Computed values

| crystal | case | theory | remark | result |
|---|---|---|---|---|
| amorphous In-Ga-Zn oxide (In:Ga:Zn = 2:1:1) | O atom (of those within 4 Å) whose 1s level changes most at an O vacancy (charge 0) | r2SCAN with half a core hole | such values missed their lab check; a learned potential made the glass; some sites may ionize in a larger cell; some sites include a lasting rearrangement of the glass | centroid of the O K-edge absorption (over 528 to 548 eV, with 1 eV broadening, calibrated to ZnO's measured peak, mean over the 3 sites where it's bonded to 3 In) 538.18 eV; centroid of the O K-edge absorption (over 528 to 548 eV, with 1 eV broadening, calibrated to ZnO's measured peak, mean over the 3 sites where it's bonded to 3 In and 1 Zn) 538.38 eV; centroid of the O K-edge absorption (over 528 to 548 eV, with 1 eV broadening, calibrated to ZnO's measured peak, mean over the 3 sites where it's bonded to 4 In) 538.33 eV; centroid of the O K-edge absorption (over 528 to 548 eV, with 1 eV broadening, calibrated to ZnO's measured peak, mean over the 3 sites where it's bonded to 1 In, 1 Ga and 2 Zn) 538.85 eV; shift of the onset of the O K-edge absorption (relative to the same atom without the defect, mean over 33 sites) -0.42 eV; shift of the onset of the O K-edge absorption (relative to the same atom without the defect, lowest of 33 sites) -1.35 eV |
| amorphous InGaZnO4 of low density (4.75 g/cm³) | hydroxyl's O at interstitial H (charge +1) | LAK with a full core hole on r2SCAN geometries | such values missed their lab check; a learned potential made the glass; some sites aren't minima in HSE06; some sites include a lasting rearrangement of the glass | centroid of the O K-edge absorption (over 528 to 548 eV, with 1 eV broadening, calibrated to ZnO's measured peak, mean over the 3 sites where it's bonded to 2 In and 1 Ga) 539.57 eV; centroid of the O K-edge absorption (over 528 to 548 eV, with 1 eV broadening, calibrated to ZnO's measured peak, mean over the 3 sites where it's bonded to 3 In) 539.13 eV; centroid of the O K-edge absorption (over 528 to 548 eV, with 1 eV broadening, calibrated to ZnO's measured peak, mean over the 3 sites where it's bonded to 1 In and 1 Ga) 539.29 eV; centroid of the O K-edge absorption (over 528 to 548 eV, with 1 eV broadening, calibrated to ZnO's measured peak, mean over the 4 sites where it's bonded to 1 In, 1 Ga and 1 Zn) 539.13 eV; centroid of the O K-edge absorption (over 528 to 548 eV, with 1 eV broadening, calibrated to ZnO's measured peak, mean over the 7 sites where it's bonded to 1 In and 2 Zn) 539.24 eV |
| indium zinc oxide (amorphous, 1 In per 1 Zn) | O atom (of those within 4 Å) whose 1s level changes most at an O vacancy (charge 0) | LAK with a full core hole on r2SCAN geometries | such values missed their lab check; a learned potential made the glass; some sites may ionize in a larger cell; some sites aren't minima in HSE06; some sites include a lasting rearrangement of the glass | centroid of the O K-edge absorption (over 528 to 548 eV, with 1 eV broadening, calibrated to ZnO's measured peak, mean over the 3 sites where it's bonded to 3 In and 1 Zn) 538.46 eV; centroid of the O K-edge absorption (over 528 to 548 eV, with 1 eV broadening, calibrated to ZnO's measured peak, mean over the 7 sites where it's bonded to 1 In and 3 Zn) 538.47 eV; shift of the onset of the O K-edge absorption (relative to the same atom without the defect, mean over 25 sites) -0.21 eV; shift of the onset of the O K-edge absorption (relative to the same atom without the defect, lowest of 25 sites) -0.74 eV; shift of the onset of the O K-edge absorption (relative to the same atom without the defect, highest of 25 sites) 0.33 eV; scatter (1σ) of the shift of the onset of the O K-edge absorption (over 25 sites) 0.25 eV |
| non-crystalline In–Ga–Zn oxide with [In]:[Ga]:[Zn] = 1:4:1 | random O atom, defect-free | LAK with a full core hole on r2SCAN geometries | such values missed their lab check; a learned potential made the glass | centroid of the O K-edge absorption (over 528 to 548 eV, with 1 eV broadening, calibrated to ZnO's measured peak, highest of 64 sites) 539.42 eV; scatter (1σ) of the centroid of the O K-edge absorption (over 64 sites) 0.25 eV; centroid of the O K-edge absorption (over 528 to 548 eV, with 1 eV broadening, calibrated to ZnO's measured peak, mean over the 12 sites where it's bonded to 2 Ga and 1 Zn) 538.69 eV; centroid of the O K-edge absorption (over 528 to 548 eV, with 1 eV broadening, calibrated to ZnO's measured peak, mean over the 14 sites where it's bonded to 3 Ga) 538.86 eV; centroid of the O K-edge absorption (over 528 to 548 eV, with 1 eV broadening, calibrated to ZnO's measured peak, mean over the 3 sites where it's bonded to 3 Ga and 1 Zn) 538.74 eV; centroid of the O K-edge absorption (over 528 to 548 eV, with 1 eV broadening, calibrated to ZnO's measured peak, mean over the 15 sites where it's bonded to 1 In and 2 Ga) 538.64 eV |